Calculated properties

- monoclinic Cd4HgMgS2Se4 (space group #8): DFT-PBEsol formation energy per atom -0.62 eV per atom
- tetragonal GeHfO8SiZr (space group #119): DFT-PBEsol (remark: doubtful: it includes the strain energy of another functional's geometry) HfZrSi2O8–HfZrGe2O8 mixing energy (I-4m2 endmembers as reference) 6.108 meV per atom
- GaAlAsSb (space group Cm): DFT-PBEsol mean nearest-neighbour (NN) distance of gallium for a coordination number of 4 2.557 Å
- (010)-oriented monoclinic HfN2Nb surface (space group #12), 6.1 Å film: DFT-PBE calculated VBM–CBM gap 0.00 eV
- trigonal PtSe4Ti (space group #164), Va_Se (q = 0) defect (next to 3 Pt), 24-atom cell: PBE+D3(BJ) average outward displacement of the defect's nearest neighbors 0.009 Å, largest displacement of a host atom 0.046 Å
- MnZnS2 (space group P3m1), (11-20) surface, 5.8 Å film: DFT (LDA) (remark: not the ground state) maximum local spin moment 4.742 μB
- hcp Re (space group P63/mmc), (11-20) surface, 9.7 Å film: rVV10 workfunction 4.68 eV; vs experimental value: work function 5.08 eV (single crystal, (11-20) face, clean surface, field emission)
- rhombohedral Al2GaInO12Sc4 (space group #146): MACE-MPA-0+D3(BJ) (machine-learned potential) formation energy per atom -3.14 eV per atom
- YPtCd (space group I4mm), (110) surface, 12.9 Å film: DFT-PBEsol electronic density of states near the Fermi level (within about 0.2 eV) 0.483 states/eV per atom
- (110)-oriented rocksalt yttrium antimonide surface, 8.7 Å film: DFT-PBEsol electronic density of states near the Fermi level (within about 0.2 eV) 0.246 states/eV per atom
- YScN2 (space group P-1), neutral Sc-on-Y antisite (site 2 of 2), 24-atom cell: DFT (LDA) average outward displacement of the defect's nearest neighbors -0.058 Å, largest displacement of a host atom 0.061 Å
- rhombohedral ordered Sn0.2Si0.8C (space group #160), B_C defect (site 5 of 5), 6.67% B: DFT-PBEsol unit cell dimension a 3.182 Å, lattice parameter c 39.53 Å, average distance from the dopant site to its 4 nearest neighbors 1.970 Å, per-atom volume change ΔV/V0 1.363 %
- rhombohedral AuMg2Sn2Zn (space group #160): DFT-PBEsol electronic density of states near the Fermi level (within about 0.4 eV) 0.290 states/eV per atom
- Ti2SiGe (space group Pmmm): DFT-PBE unit cell dimension a 3.667 Å, lattice parameter b 3.793 Å, lattice parameter c 4.444 Å
- LaGe2TaO8 (space group I-4m2): MACE-MPA-0 (machine-learned potential) elastic modulus C44 56.19 GPa, maximum phonon frequency at Γ (simulation cell) 835.6 1/cm, ν (Hill average) 0.333, polycrystalline longitudinal sound velocity 6.354 km/s, isotropic aggregate VS 3.177 km/s, Debye temperature derived from elastic moduli 451.4 K
- rhombohedral CNTiZr (space group #160), Sn_Zr defect, 1 in 7: DFT-PBEsol ΔE_sub 5.80 eV
- triclinic Al4In2O12W (space group #1): DFT-r2SCAN formation energy per atom -2.62 eV per atom
- trigonal ordered Cd0.75Hg0.25S (space group #156), Va_S (q = 0) defect (site 3 of 4), 32-atom cell: PBE+D3 calculated largest energy gap near the Fermi level 1.238 eV, calculated HOMO-LUMO energy gap ΔEHL 1.238 eV
- Li3NbTe4 (space group P-43m): DFT-PBEsol ρ 3.731 g/cc, average nearest-neighbor distance ⟨dNN⟩ 2.669 Å, unit cell dimension a 6.525 Å, mean nearest-neighbour (NN) distance of tellurium for a coordination number of 4 2.725 Å
- B19 TiPt (space group Pmma): DFT-PBE electronic density of states near the Fermi level (within about 0.2 eV) 1.022 states/eV per atom, average vF 3.364 10⁵ m/s
- (100)-oriented tetragonal ordered Ba0.5Sr0.5F2 surface (space group #129), 6.3 Å film: DFT-r2SCAN calculated min. direct gap 6.022 eV
- rutile VO2 (space group P42/mnm), Nb substituting for V, 1 in 8: DFT (LDA) unit cell dimension a 4.565 Å, lattice parameter c 2.759 Å, average distance from the dopant site to its 6 nearest neighbors 1.971 Å, per-atom volume change ΔV/V0 2.729 %
- (100)-oriented tetragonal NNbTa surface (space group #129), 6.3 Å film: DFT-r2SCAN electronic density of states near the Fermi level (within about 0.2 eV) 0.697 states/eV per atom
- (110)-oriented tetragonal GeMoSi surface (space group #107), 11.6 Å film: DFT-r2SCAN workfunction 4.18 eV